Computed values

β-Lu₂Si₂O₇(110) with a bcc Na(100) overlayer by r²SCAN+rVV10 → shortest interfacial contact distance 2.29 Å, interface dipole 0.0287 eV
Zr5Ge3 (space group P63/mcm) by r²SCAN+rVV10 → r2SCAN+rVV10 work of adhesion to MgO(001) 1.15 J/m^2, adhesion-to-cohesion ratio for contact with MgO(001) at the r²SCAN-rVV10 level 0.26
Fm-3m Cu(110) on P42/mnm TiO2(110), fit 2 by r²SCAN+rVV10 → shortest interfacial contact distance 1.96 Å, interface dipole -0.720 eV
stannite Cu₂CdGeTe₄(001) with a bcc Nb(110) overlayer by r²SCAN+rVV10 → shortest interfacial contact distance 2.65 Å, interface dipole 0.160 eV